Computed values

[r2SCAN] Ni3CuZn2 (P4/mmm): spectral reflectance R(λ) at 450 nm = 47 %, spectral reflectance R(λ) at 550 nm = 59 %, spectral reflectance R(λ) at 633 nm = 63 %, spectral reflectance R(λ) at 650 nm = 64 %
[r2SCAN] monoclinic Y6CuS5 (C2/m, no. 12): spectral reflectance R(λ) at 450 nm = 31 %, spectral reflectance R(λ) at 550 nm = 52 %, spectral reflectance R(λ) at 633 nm = 57 %, spectral reflectance R(λ) at 650 nm = 58 %